DFT results

Task: estimate the r2SCAN meta-GGA result for AlTi (space group #123) (L10 structure, in shear on (001) along [100], other stresses relaxed) (remark: run without spin, though a magnetic state lies lower at the highest stress; past the first instability in r2SCAN).
Answer: d_min(Ti–Al) at peak stress (neighbor pairs of the unstrained lattice) 2.7 Å, maximum Ti–Al bond length at peak stress (bonds as defined in the unstrained crystal) 3.29 Å, shortest Ti–Ti bond length at peak stress among bonds present in the unstrained crystal 2.77 Å, length of the longest original Ti–Ti bond at the stress maximum 2.77 Å, shortest Al–Al bond length at peak stress among bonds present in the unstrained crystal 2.77 Å and length of the longest original Al–Al bond at the stress maximum 2.77 Å

Q: What does r2SCAN meta-GGA give for Al3Ti (space group #139) (D022 structure, in tension along [110], other stresses relaxed) (remark: run without spin, though a magnetic state lies lower at the highest stress)?
A: The d_min(Ti–Al) at peak stress (neighbor pairs of the unstrained lattice) is 2.7 Å, the maximum Ti–Al bond length at peak stress (bonds as defined in the unstrained crystal) is 3.17 Å, the shortest Al–Al bond length at peak stress among bonds present in the unstrained crystal is 2.7 Å and the length of the longest original Al–Al bond at the stress maximum is 3.17 Å.